According to r2SCAN ΔSCF on r2SCAN+rVV10 geometries, a Hf atom (in C6H18HfN3; bonded to 3 N, and to Ge of the surface) of the adsorbed product of the step Ge-H* + Hf(NMe2)4 → Ge-Hf(NMe2)3* + HNMe2 on H-terminated Ge(111) (one H per top-layer Ge atom) (coverage 0.80 per nm²) (remark: not checked against measurements; the product may have lower forms; less sure for a transition metal in a compound) has a ΔBE_initial(Hf 4f7/2) vs. Hf bonded to 4 N in gaseous Hf(NMe2)4 of 1.48 eV.

According to PW6B95-D3(BJ)//ωB97X-D3(BJ), the reaction of W(CH<sub>3</sub>)<sub>6</sub> with HCOOH to form W(HCOO)(CH<sub>3</sub>)<sub>5</sub> and CH<sub>4</sub> in the gas phase (remark: the same calculation in ωB97M-V missed its lab check on transition metals' reaction enthalpies) has an enthalpy of reaction at 298 K of -155.2 kJ/mol.

At the rev-vdW-DF2 on r2SCAN+rVV10 geometries level, the reaction Si-O + HF → Si-F + H-O of one molecule with one Si-O bond in glassy CaMgSi<sub>2</sub>O<sub>6</sub> (at one 1.6 Å bond picked for a low transition state, with the attacked Si bonded to 4 O, and the leaving O to 1 Si and 2 Ca at angles of 94° and 134° to the bond) (remark: barely checked against measurements; a learned potential made the glass; other bonds change too; probably about 0.2 eV too low, to judge by coupled cluster on molecules; the search is unsure in glasses with a metal; the attacked bond doesn't fully break) shows a relative TS energy ΔE<sub>TS</sub> (w.r.t. the gas-phase reactant and guest-free glass) of -0.19 eV.

According to DFT-r2SCAN, N on O's site next to interstitial H in alpha-quartz GeO2 [P3121] (charge 0, C1 symmetry, local vibrational mode: the 3rd highest of 3, a bend or wag of H across its bond to N, in a phonon gap) (remark: its lab check passed, but had no case like this) has a harmonic ¹⁴N → ¹⁵N isotope shift for the defect N atom of -7.3 cm⁻¹.

According to DFT-r2SCAN, N on As's site at the perfect screw dislocation in cubic gallium(III) arsenide [F-43m] (Burgers vector 1/2⟨110⟩, line along ⟨110⟩, core structure: glide set, reconstructed with a double period, one defect per 16.0 Å of line) has a nearest-neighbour distance of N in the bulk, charge state 0 of 2.07 Å, a net charge on the nitrogen atom from Löwdin population analysis, for the bulk defect with total charge 0 of -0.71 e and a defect-induced volume change upon relaxation in the bulk, charge 0 of -29.3 Å³.

According to DFT-r2SCAN, a Ga atom (bonded to 5 O; to 4 O without the defect; 3.98 Å from the defect) at an O vacancy (charge +2; the missing O was bonded to 1 In and 2 Ga; nearest metals In at 2.2 Å, Ga at 2.4 Å, Ga at 2.8 Å, In at 2.9 Å and In at 3.4 Å) in amorphous In-Ga oxide (In:Ga = 1:1) (remark: such values missed their lab check; a learned potential made the glass; includes a lasting rearrangement of the glass) has a C_Q(⁷¹Ga) of -19.2 MHz and an electric field gradient asymmetry parameter of 0.79.

According to DD-PBE0 on r2SCAN geometries, an extra W atom in amorphous HfAl2O5 (charge +2, Fermi level at mid-gap, mean over cells' lowest sites) (remark: not checked against measurements; a learned potential made the glass) has a solution energy referenced to the isolated W atom of -4.82 eV.

According to LDA on r2SCAN+rVV10 geometries, a free-standing (111) film of 6 cation layers cut from polar orthorhombic (Pca21) HfO2 (polar axis c, with 1 × (OH⁻ added on the positive face and H⁺ added on the negative face), doped with 2 La for Hf and 1 O vacancy per 45 Å² cell, dopants in the middle layers) (remark: not checked against measurements; sensitive to the arrangement of H; its sign can depend on which middle layer the dopants took) has a vacuum-level step change ΔΔE_vac (doped minus undoped, positive minus negative side of the polarisation) of 0.00 eV.

According to RPBE//r2SCAN+rVV10, the ligand transfer F* + SiCl2(CH3)2 → Cl* + SiFCl(CH3)2, which hands Cl to a top Ga atom (originally bonded to 3 F and 2 O) on fluorinated beta-Ga<sub>2</sub>O<sub>3</sub>(010), 11.6 F/nm² (1.37 nm² cell) (remark: r2SCAN+rVV10 missed its lab check on barriers; a more strongly bound state lies off this path; the ligand ends on another atom; the surface is metastable, as it has a lower form) has an E<sub>a</sub>,overall (largest rise from any state to a later one, incl. desorption) of 0.73 eV.

At the r2SCAN ΔSCF on r2SCAN+rVV10 geometries level, a surface Zr atom (bonded to 6 O, and to I of the adsorbate; 1.4 Å below the adsorbate-free surface's top heavy atom; one of 4 alike) beside reacted TiI4 (split into I3Ti (on O and Zr) and I (on Zr)) on bare (-111) surface of monoclinic ZrO<sub>2</sub> (coverage 0.75 per nm²) (remark: its lab check passed, but had no case like this; its calibration, in a metal, may not carry over; other products may be lower; less sure for a transition metal in a compound) shows a binding energy E<sub>b</sub> of the zirconium 3d5/2 level with respect to the vacuum level of the surface without adsorbates (calibrated to one measured line) of 186.77 eV.

At the ωB97M-V/SMD//B3LYP-D4 level, the aqueous cleavage of the Si-H bond of Si(OSiH3)(SiH3)2-H (a cluster model of silicon's native oxide) by acid hydrolysis with H3O⁺ (3 further explicit waters, etchant at 1 mol/L, direct path with no adduct) (remark: this method missed its lab check; a structure keeps a stray imaginary mode; probably too high, as the hydronium must stay beside the bond) shows a Gibbs energy of the activated complex minus that of the isolated reactants at 25 °C (Si–O formation and Si–H rupture with 3-fold hydrogen transfer) of 128.5 kJ/mol.

At the DFT-r2SCAN level, In on Hf's site near the interface of amorphous HfO2 on amorphous InGaZn4O7 (2.6 Å into the amorphous HfO2 from interface 1, at a site bonded to 7 O, Fermi level at the VBM of amorphous InGaZn4O7, against tetragonal In and hcp Hf) (remark: one site in one model; not checked against measurements) shows a formation energy of the +1 charge state of 6.88 eV and a formation energy of the 0 charge state of 7.53 eV.

At the B3LYP-D4/C-PCM level, the reaction of H<sub>3</sub>PO<sub>4</sub> with InCl<sub>2</sub>(H<sub>2</sub>O)–OIn(OH)<sub>2</sub>(H<sub>2</sub>O) (model compound for In<sub>2</sub>O<sub>3</sub>) that cleaves the In–O linkage in aqueous solution (3 further explicit waters, etchant at 1 mol/L, a path on which the metal first binds the new group) (remark: this method missed its lab check; the metal has fewer neighbors than in many solids, so may react far more easily than its film; the metal may hold too few waters; ωB97M-V's barriers on metals are below measured ones; forms with a further bridge, which can be much lower, were left out) shows a ΔG at 25 °C from the lower to the upper of the two points defining the ωB97M-V barrier of 25.1 kJ/mol.

According to DFT-r2SCAN, a Ga atom (bonded to 4 O at 1.78 to 1.88 Å) in amorphous gallium-zinc oxide (1:1 Ga:Zn) (defect-free, quenched sample 4) (remark: such values missed their lab check; a learned potential made the glass) has a C_Q(⁷¹Ga) of -16.0 MHz and an electric field gradient asymmetry parameter of 0.39.

At the r2SCAN molecular dynamics level, a recoiling N atom in silicon nitride (β-Si3N4 structure, on a threefold axis, bonded to 3 Si, 182-atom cell at 0 K, kicked about 3° off the line of one of its bonds, towards that neighbour, 3° from pointing at a bonded neighbour, 87° from the c axis, on a line that passes 0.1 Å from the Si atom 1.7 Å ahead) shows a maximum kinetic energy of any atom other than the PKA at a recoil energy of 11.9 eV of 6.2 eV, a maximum kinetic energy of any atom other than the PKA at a recoil energy of 14.3 eV of 7.9 eV, a maximum kinetic energy of any atom other than the PKA at a recoil energy of 17.2 eV of 9.8 eV, a maximum kinetic energy of any atom other than the PKA at a recoil energy of 20.6 eV of 12.1 eV, a maximum kinetic energy of any atom other than the PKA at a recoil energy of 24.8 eV of 15.2 eV and a maximum kinetic energy of any atom other than the PKA at a recoil energy of 29.7 eV of 18.7 eV.

At the r2SCAN+rVV10 level, a slab model of the orthorhombic Pca21 HfO<sub>2</sub> (111) surface (free-standing, 5 cation layers) (polar axis c, with 4 × (O added as a peroxide) on each face per 45 Å² cell) (remark: not checked against measurements; the relaxation didn't fully converge; without spin, though a triplet is lower in r2SCAN+rVV10) shows a distance between cation planes 1 and 2, counting from the positively polarised side of 2.985 Å, a distance between cation planes 2 and 3, counting from the positively polarised side of 2.927 Å, a distance between cation planes 3 and 4, counting from the positively polarised side of 2.933 Å and a distance between cation planes 4 and 5, counting from the positively polarised side of 3.197 Å.